{"compound": "the aqueous cleavage of the Ge-Si bond of Ge(SiH3)(OH)2-SiH3 (a cluster model of SiGe) by two HF", "system": "3 further explicit waters, etchant at 1 mol/L, its parts already together, an alternative to the lowest path found, associative path", "method": "r2SCAN-D4/SMD//B3LYP-D4", "remark": "this method missed its lab check; ωB97M-V's barriers for Ge and SiGe are far above those from measured etch rates", "Gibbs energy barrier at 25 °C (largest rise from the reactants or any minimum reached first) [kJ/mol]": 142.2}
{"compound": "Si-O bond breaking by H2F3⁻(aq) in SiO2 modeled as a Si(OH)F2-OSiH3 cluster", "system": "3 further explicit waters, etchant at 1 mol/L, an alternative to the lowest path found, associative path", "method": "ωB97M-V/SMD//B3LYP-D4", "remark": "this method missed its lab check", "Gibbs energy barrier at 25 °C (largest rise from the reactants or any minimum reached first) [kJ/mol]": 28.3}
{"compound": "Si–C bond-breaking reaction of Si(CH2SiH3)(OH)2-CH2SiH3 (a cluster modeling SiC or SiCO) with F⁻ in water", "system": "3 further explicit waters, etchant at 1 mol/L, associative path", "method": "ωB97M-V/SMD//B3LYP-D4", "remark": "this method missed its lab check", "Gibbs energy barrier at 25 °C (largest rise from the reactants or any minimum reached first) [kJ/mol]": 141.9, "log10 of the Eyring rate per bond in s⁻¹ (25 °C, 1 mol/L of etchant)": -12.1, "log10 of the second-order Eyring rate constant per bond in L mol⁻¹ s⁻¹ (25 °C, dilute limit)": -12.1}
{"compound": "aqueous Si–Ge oxidation reaction between H2O2 and the SiH2(OH)–Ge(SiH3)3 molecular cluster model of SiGe", "system": "3 further explicit waters, etchant at 1 mol/L, an alternative to the lowest path found, multistep oxidation", "method": "r2SCAN-D4/SMD//B3LYP-D4", "remark": "this method missed its lab check; ωB97M-V's barriers for Ge and SiGe are far above those from measured etch rates", "Gibbs energy barrier at 25 °C (largest rise from the reactants or any minimum reached first) [kJ/mol]": 61.0}
{"compound": "Si-O bond breaking by OH⁻(aq) in SiO2 modeled as a Si(OSiH3)(OH)F-OSiH3 cluster", "system": "3 further explicit waters, etchant at 1 mol/L, associative path", "method": "ωB97M-V/SMD//B3LYP-D4", "remark": "this method missed its lab check", "Gibbs energy barrier at 25 °C (largest rise from the reactants or any minimum reached first) [kJ/mol]": 59.3, "log10 of the Eyring rate per bond in s⁻¹ (25 °C, 1 mol/L of etchant)": 2.4, "log10 of the second-order Eyring rate constant per bond in L mol⁻¹ s⁻¹ (25 °C, dilute limit)": 7.4}
{"compound": "Si-N bond-breaking reaction in wet etching of silicon nitride (modeled as a Si(OH)3-NHSiH3 cluster) by aqueous OH⁻ with N(CH3)4⁺", "system": "3 further explicit waters, etchant at 1 mol/L, its parts already together, an alternative to the lowest path found, associative path", "method": "ωB97M-V/C-PCM//B3LYP-D4", "remark": "this method missed its lab check; ωB97M-V's Si-N barriers are far below those from measured etch rates", "Gibbs energy barrier at 25 °C (largest rise from the reactants or any minimum reached first) [kJ/mol]": 78.0}
{"compound": "Hf–O bond cleavage by H3PO4 in the hafnium silicate cluster model HfF3-OSi(OH)3 in aqueous solution", "system": "3 further explicit waters, etchant at 1 mol/L, a path on which the metal first binds the new group", "method": "PBE0-D3(BJ)/SMD//B3LYP-D4", "remark": "this method missed its lab check; rough, as its top isn't a saddle; the metal has fewer neighbors than in many solids, so may react far more easily than its film; the metal may hold too few waters; ωB97M-V's barriers on metals are below measured ones; forms with a further bridge, which can be much lower, were left out", "Gibbs energy barrier at 25 °C (largest rise from the reactants or any minimum reached first) [kJ/mol]": 56.2, "log10 of the Eyring rate per bond in s⁻¹ (25 °C, 1 mol/L of etchant)": 2.9}
{"compound": "the aqueous cleavage of the Si-N bond of Si(NH2)3-NHSi(NH2)3 (a cluster model of silicon nitride) by H3PO4", "system": "3 further explicit waters, etchant at 1 mol/L, associative path", "method": "LC-ωPBE-D3(BJ)/SMD//B3LYP-D4", "remark": "this method missed its lab check; probably overstates the barrier, as another protonated group would leave first; ωB97M-V's Si-N barriers are far below those from measured etch rates", "Gibbs energy barrier at 25 °C (largest rise from the reactants or any minimum reached first) [kJ/mol]": 26.3, "log10 of the Eyring rate per bond in s⁻¹ (25 °C, 1 mol/L of etchant)": 8.2}